First-principles data

Compound; System; Method; Remark; ⁶⁷Zn NMR quadrupolar coupling parameter C_Q [MHz]
InGaZnO4 in a low-density amorphous state at 5.53 g/cm³; "Zn atom (bonded to 3 O; 2.66 Å from the defect) at an O vacancy holding one H (charge -1; as H on metal; the missing O was bonded to 1 Ga and 3 Zn; nearest metals Zn at 2.0 Å, Ga at 2.2 Å, Zn at 2.5 Å, Zn at 2.5 Å and Zn at 2.7 Å)"; LAK on r²SCAN geometries; "such values missed their lab check; a learned potential made the glass; it may ionize in a larger cell; metals trap two of the electrons, and in HSE06 such forms are almost never as stable as charge +1"; -18.4